When RhAgCu$_2$ (Fm$\bar{3}$m) is calculated with DFT-r2SCAN, the calculated density is 10.43 g cm⁻³, the nearest-neighbor distance averaged over all atoms is 2.595 Å, the a is 5.993 Å and the ⟨d$_{NN}$⟩ (Rh site, 12-fold coordination) is 2.729 Å.

We ran DFT-PBEsol on Ti$_2$Pt (I4/mmm) and found that its calculated density is 10.40 g cm⁻³, its nearest-neighbor distance averaged over all atoms is 2.705 Å, its a is 3.132 Å, its unit cell dimension c is 9.468 Å and its ⟨d$_{NN}$⟩ (Pt site, 8-fold coordination) is 2.705 Å.

When zinc-blende BeS is calculated with DFT-r2SCAN, the calculated density is 2.364 g cm⁻³, the nearest-neighbor distance averaged over all atoms is 2.108 Å, the a is 4.869 Å and the minimum distance from Be to any other atom is 2.108 Å. Experimentally, BeS (F-43m) has a density of 2.36 g/cm³ (cubic, 298 K) and a = 4.86 Å (sphalerite, powder).

When TaWMo$_2$C$_4$ (P2/m) is calculated with DFT-PBEsol, the calculated density is 12.10 g cm⁻³, the nearest-neighbor distance averaged over all atoms is 2.176 Å, the a is 5.333 Å, the lattice constant b is 3.091 Å, the unit cell dimension c is 5.345 Å and the interaxial angle β in the conventional cell is 109.5 °.

When Sr$_3$Ga$_2$As$_4$ (C2/m) is calculated with DFT-PBEsol, the calculated density is 5.043 g cm⁻³, the nearest-neighbor distance averaged over all atoms is 2.651 Å, the a is 13.89 Å, the lattice constant b is 4.181 Å, the unit cell dimension c is 9.659 Å and the interaxial angle β in the conventional cell is 124.5 °. As measured, Sr3Ga2As4 (C2/c) has a density of 4.847 g/cm³ (single crystal, 200 K, calculated from X-ray cell).

We ran DFT-PBEsol on ordered NaBr$_{0.25}$Cl$_{0.75}$ (Amm2) and found that its calculated density is 1.802 g cm⁻³, its nearest-neighbor distance averaged over all atoms is 2.687 Å, its a is 4.553 Å, its lattice constant b is 10.49 Å, its unit cell dimension c is 10.74 Å and its ⟨d$_{NN}$⟩ (Na site, 4-fold coordination) is 2.716 Å.

When SnGeAs2 (I-42d) is calculated with DFT-PBEsol, the calculated density is 5.921 g cm⁻³, the nearest-neighbor distance averaged over all atoms is 2.555 Å, the a is 6.917 Å, the unit cell dimension c is 7.998 Å and the ⟨d$_{NN}$⟩ (Sn site, 4-fold coordination) is 2.844 Å.

When Zr$_4$PtZn (Cmmm) is calculated with DFT-r2SCAN, the calculated density is 8.552 g cm⁻³, the nearest-neighbor distance averaged over all atoms is 2.908 Å, the a is 4.599 Å, the unit cell dimension c is 4.630 Å and the ⟨d$_{NN}$⟩ (Zr site, 12-fold coordination) is 3.108 Å.

We ran DFT-r2SCAN on SrMg$_2$Rh (R3m) and found that its calculated density is 3.825 g cm⁻³, its nearest-neighbor distance averaged over all atoms is 2.818 Å, its a is 4.606 Å, its unit cell dimension c is 16.95 Å and its ⟨d$_{NN}$⟩ (Rh site, 7-fold coordination) is 2.786 Å.

We ran DFT-HSE06 on SnPbGe$_2$Si$_8$ (P1) and found that its calculated density is 4.212 g cm⁻³, its nearest-neighbor distance averaged over all atoms is 2.399 Å, its a is 6.937 Å, its lattice constant b is 6.949 Å, its unit cell dimension c is 6.966 Å and its mean separation ⟨d⟩ between tin and its 4 closest neighbors is 2.591 Å.

We ran DFT-PBEsol on AuSeO$_3$ (P2$_1$/m) and found that its calculated density is 8.000 g cm⁻³, its nearest-neighbor distance averaged over all atoms is 1.856 Å, its a is 5.809 Å, its lattice constant b is 7.029 Å, its unit cell dimension c is 6.737 Å and its interaxial angle β in the conventional cell is 102.1 °.

When ordered Hf$_{0.5}$Ti$_{0.5}$Mo (Fm$\bar{3}$m) is calculated with DFT-r2SCAN, the calculated density is 10.29 g cm⁻³, the nearest-neighbor distance averaged over all atoms is 2.799 Å, the a is 6.463 Å and the ⟨d$_{NN}$⟩ (Ti site, 8-fold coordination) is 2.799 Å.